According to r2SCAN+rVV10, a surface Ir atom (bonded to 9 Ir, and to Nb of the adsorbate; 1.3 Å below the adsorbate-free surface's top heavy atom) beside reacted NbCl5 (split into Cl4Nb (on Ir and O) and Cl (on Ir)) on 0.25 ML O(fcc)/Ir(111)-(2×2) (coverage 0.98 × 10¹⁴ cm⁻²) (remark: other products may be lower) has an Ir-Ir bond length (min) of 2.61 angstrom, a longest Ir-Ir bond distance of 2.78 angstrom and a r(Ir_surf–Nb_ads) of 2.61 angstrom.